Q: What does r2SCAN+rVV10 give for a short-circuited CoSi2(001)/Hf0.5Zr0.5O2(001)/CoSi2(001) capacitor with a ferroelectric Pca2_1 film and Si-terminated electrodes (8 cation planes thick, ordered alloy, fluorite-type CoSi2 strained to fit the film, abrupt single-domain model, polarization counted from cubic fluorite, with 1/2 F added for each outermost cation at its top interface, polarized away from the top interface, at the interface that the polarization points away from) (remark: not checked against measurements; the electrode is strained by up to 5.1%; an electrode reconstructed)?
A: The number of contacts from film Zr to electrode Si, normalized by interface area is 3.8 per nm², the length of the shortest contact between zirconium in the film and silicon in the electrode is 3.11 Å, the average Zr–Si contact length (Zr in the film, Si in the electrode) is 3.11 Å, the number of contacts from film Hf to electrode Si, normalized by interface area is 3.8 per nm², the length of the shortest contact between hafnium in the film and silicon in the electrode is 3.36 Å and the average Hf–Si contact length (Hf in the film, Si in the electrode) is 3.36 Å.

Task: estimate the HSE06 result for Mn at the Hf position in ordered Hf0.5Zr0.5O2 [Pc] (polar orthorhombic phase, Hf and Zr in alternate (001) planes, charge -2, spin 5/2, about C1 symmetry, nucleus: O with 2 Zr at 2.07 to 2.20 Å, 1 Hf at 2.15 Å and 1 Mn at 2.34 Å, 2.34 Å from the atom with the most spin).
Answer: site-projected net spin of p character (PAW sphere) 0.015 electrons

Q: What does r2SCAN give for the recoil ejection of MoCl from the surface of initially adsorbate-free Mo(100) slab with Cl added at an areal density of 1.3 nm⁻² (kick along the outward normal to the group MoCl as a whole with ligands that it shared with its neighbours, which has 9 Mo-Mo and 1 Cl-Mo bonds to the surface and whose Mo lies 2.11 Å below the highest atom, 0.79 nm² cell at 0 K) (remark: this method missed its lab check on differences between elements' cohesive energies)?
A: The energy cost of removing a neutral MoCl group with both fragment and surface held rigid is 7.57 eV.

Q: What does TASK give for interstitial H in the near-interface region of the Si3N4/GaN(1-100) system (in GaN, 0.0 Å from interface 2, +1 charge state attached to 1 N, -1 charge state attached to 1 Si) (remark: one site in one model; a metastable level in HSE06; the defect moves or rebonds away from this site; the H stays a proton, with its electrons on the stack's own atoms; its depth differs with its charge; the same calculation in HSE06 missed its lab check)?
A: The energy of the 0/-1 transition level relative to the valence-band edge of GaN is 2.20 eV.

Q: What does LAK on r2SCAN geometries give for a Zn atom (neighbours O at 1.94, 1.98 and 2.08 Å; H at 1.66 Å; nearest metal Zn at 2.68 Å; 1.66 Å from the defect) at an O vacancy holding one H (charge +1; as H on metal; the missing O was bonded to 1 In and 2 Zn; nearest metals Zn at 1.9 Å, Zn at 1.9 Å, In at 2.8 Å, Ga at 3.2 Å and Ga at 3.4 Å) in amorphous mixed oxide of indium, gallium and zinc in the atomic proportions 1:1:2 (remark: such values missed their lab check; a learned potential made the glass)?
A: The ⁶⁷Zn quadrupole coupling C_Q (eQV_zz/h) is 19.2 MHz and the electric-field-gradient (EFG) asymmetry η is 0.59.

Q: What does rev-vdW-DF2 on r2SCAN+rVV10 geometries give for one H2 molecule in LaAlO3 (amorphous) (at one cell's bottleneck, in a ring of 2 Al, 2 La and 4 O atoms, centred 1.13 Å from the nearest atom of the undisturbed glass, closest contact H to O 1.87 Å) (remark: not checked against measurements; a learned potential made the glass; bonds of the glass change; for the intact gas, which may also react with the glass)?
A: The permeation activation energy EP (maximum along the most favorable pathway through the glass, measured from the free gas) is 1.29 eV.

Task: estimate the r2SCAN result for a Zn atom (neighbours O at 2.06, 2.08, 2.10 and 2.12 Å; H at 1.72 Å; nearest metal Zn at 2.93 Å; 1.72 Å from the defect) at an O vacancy with one H 2.9 Å away (charge -1; as H on metal; the missing O was bonded to 4 Zn; the metals nearest to the vacant site are Zn at 1.5 Å, Zn at 1.6 Å, Zn at 1.8 Å, Zn at 2.3 Å and Zn at 3.2 Å) in amorphous In-Zn mixed oxide with a molar In-to-Zn ratio of 1:2 (remark: not checked against measurements; a learned potential made the glass; it may ionize in a larger cell; metals trap two of the electrons, and in HSE06 such forms are almost never as stable as charge +1; without the cell's charged background, about 0.2 eV higher per unit of positive charge; with the core hole its sign may differ).
Answer: initial-state Zn 1s core-level binding energy shift relative to the Zn average in the defect-free film -0.11 eV and Zn 1s BE shift (initial state only, same atom, defective minus pristine) -0.07 eV

Task: estimate the LAK on r2SCAN geometries result for an In atom (neighbours O at 2.09, 2.10, 2.10, 2.14 and 2.17 Å; nearest metal Zn at 3.02 Å; 4.47 Å from the defect) at an O vacancy holding one H (charge 0; as H on metal; the missing O was bonded to 1 In, 1 Ga and 1 Zn; nearest metals Ga at 1.7 Å, Zn at 1.9 Å, In at 2.5 Å, In at 3.7 Å and In at 3.9 Å) in amorphous In-Ga-Zn oxide (In:Ga:Zn = 2:1:1) (remark: a learned potential made the glass; it may ionize in a larger cell; this form is never the stable one in HSE06).
Answer: s-orbital spin population in the atom's PAW sphere 0.002 electrons, spin-up minus spin-down p occupancy of the atom's PAW sphere 0.001 electrons and atomic d spin population ρd within the PAW radius 0.001 electrons